crystal & symmetry & theory & result \\
\hline
KSbBr4 & C2/m & PBEsol+D3 & lowest optical phonon frequency at Γ (imaginary shown as negative) 34.32 cm⁻¹ \\
La3FeSn & P4mm & r²SCAN & unit-cell edge length a 5.263 Å; unit cell dimension c 5.200 Å; density 6.818 g/cm3; mean NN distance 2.720 Å \\
Ca3TiAl2O9 & P-3m1 & PBEsol & volume per atom 11 Å3/atom \\
TaCoNiPt & F-43m & v2-sregTM & density of electronic states g(E) within roughly 0.2 eV on either side of the Fermi level 0.626 states/eV per atom; mean magnitude of the group velocity on the Fermi surface 3.021 10⁵ m/s \\